Within r2SCANh, Al5N2P2As in Imm2 is found to have a calculated minimum direct energy gap of 2.612 eV.
ordered CaIn1.5Ga0.5Te4 in Pm (+1.2% biaxial strain in the (010) plane) was studied in DFT-PBEsol, where its calculated minimum direct energy gap equals 0.983 eV.
Within hybrid DFT (HSE06), CaSnBr4 in C2/m is found to have a calculated minimum direct energy gap of 3.388 eV.
GaAl3N3P in Cm (+3% biaxial strain in the (010) plane) was studied in HISS (remark: doubtful), where its calculated minimum direct energy gap equals 0.494 eV.
Within HSE06+D3, HgPtCl6 in C2/m (+3% uniaxial strain along [001]) is found to have a calculated minimum direct energy gap of 2.598 eV, a strain energy per atom of 1.598 meV per atom and a uniaxial tensile stress (negative in compression) of 0.660 GPa.
Within WC, Li2BeSiSe4 in I-4 is found to have a calculated minimum direct energy gap of 2.592 eV.
Within hybrid DFT (HSE06), GaSb-I is found to have a calculated minimum direct energy gap of 0.795 eV. When it is measured, the band gap is 0.7 eV (cubic, 300 K).
ordered Sn0.5Si0.5O2 in Cmmm (+2% uniaxial strain along [001], other dimensions held) was studied in hybrid DFT (HSE06), where its calculated minimum direct energy gap equals 3.829 eV.